Within r2SCAN, Sc3ON (Fddd) is found to have a volume of 13.8 Å³ per atom.